Calculated properties

rock salt DyP | r2SCAN+rVV10 | density 7.14 g/cm³ | energy above competing phases -273 meV/atom | states at Fermi level 0.08 per eV per atom [measured: density = 7.107 g/cm³ (X-ray)]
Cd$_{2}$BeTe$_{3}$ (No. 36) | HSE06 hybrid DFT | calculated band gap 2.25 eV
Sc2HfN3 (P-3m1) | r2SCAN meta-GGA | volume 11.4 Å³ per atom
Mg3Zr2O7 (Cmcm) | Meep, on r2SCAN with the gap of HSE06 | wire-grid extinction ratio at 193 nm 14.1 dB | wire-grid transmittance at 193 nm 35 %
CaSeO3 (Pnma) | r2SCAN meta-GGA | volume 14.4 Å³ per atom
Ga$_{2}$Te$_{5}$ (No. 87) | r2SCAN+rVV10 | formation energy -0.29 eV per atom
HfSb (No. 63) | vdW-DF-cx | density 11.16 g/cm³ | energy above competing phases 13 meV/atom | states at Fermi level 0.57 per eV per atom
ordered VW$_{0.5}$Mo$_{0.5}$ (No. 225) | r2SCAN meta-GGA | ratio of the second-greatest to the greatest of the three principal plasma energies 1 | share of sunlight that a flat surface absorbs 34 % | transmittance of daylight through a film 200 nm thick 0.00 % | plasmonic quality −ε1/ε2 at 555 nm 0.00 | reflectance at 555 nm 58 % | contrast of the reflectance between polarisations at 555 nm 0 points
HgSi8S (R3m) | r2SCAN+rVV10 | density 3.63 g/cm³ | energy above competing phases 51 meV/atom | cohesive energy 4.30 eV/atom
Ca$_{6}$HfO$_{8}$ (No. 225) | r2SCAN meta-GGA | lattice thermal conductivity along a at 300 K by the Boltzmann equation in r2SCAN 7.54 W/(m K) | lattice thermal conductivity along b at 300 K by the Boltzmann equation in r2SCAN 7.54 W/(m K) | lattice thermal conductivity along c at 300 K by the Boltzmann equation in r2SCAN 7.54 W/(m K) | free path beyond which half of the heat is carried at 300 K by the Boltzmann equation in r2SCAN 52.7 nm | mean lattice thermal conductivity with one isotope of each element at 300 K by the Boltzmann equation in r2SCAN 7.60 W/(m K) | share of the heat-carrying phonons' scattering that is by four-phonon collisions at 300 K by the Boltzmann equation in r2SCAN 4.0 %
Ca$_{2}$Rh$_{3}$Ge(20$\bar{2}$5) surface (No. 166) | r2SCAN meta-GGA | work function 3.24 eV
α-V$_{4}$As$_{3}$ (No. 63) | r2SCAN meta-GGA | bulk modulus 99 GPa